First-principles data

compound, functional, formation enthalpy [eV per atom]
kotoite-type Mg3(BO3)2, RPBE, -2.49